First-principles data

formula & space group & case & functional & remark & result \\
\hline
Mg$_{4}$SnN$_{4}$ & P$\bar{4}$3m & - & PET-MAD-S 1.6 (machine-learned potential) & - & K$_{0}$ 116 GPa \\
LaBiIn$_{2}$O$_{6}$ & R32 & - & MACE-MPA-0 (machine-learned potential) & - & lowest zone-centre optic mode frequency (negative when imaginary) -144.6 1/cm \\
YSc2AlN4 & C2 & -0.75% biaxial strain in the (100) plane & DFT-LDA & - & theoretical smallest valence-to-conduction band gap at the same k-point 0.189 eV \\
K$_{2}$PtC$_{2}$ & P$\bar{3}$m1 & +1% axial strain in the [11$\bar{2}$0] direction & DFT (r2SCAN) & doubtful & CBM effective mass 0.26 m_e \\
NaCsClI & P4/mmm & - & PET-OMAD-S (machine-learned potential) & - & heat of formation -1.55 eV/atom \\
AlB$_{2}$N$_{3}$ & Fmm2 & - & PBE+rVV10L & doubtful: it includes the strain energy of another functional's geometry & heat of formation -0.94 eV/atom \\
BaCdOS & Cmcm & - & DFT (PBEsol) & - & heat of formation -1.65 eV/atom \\
ordered Ga$_{0.75}$Al$_{0.25}$P & Amm2 & - & DFT (PBEsol) & - & distance from aluminum to the furthest atom in its first coordination sphere 2.361 Å \\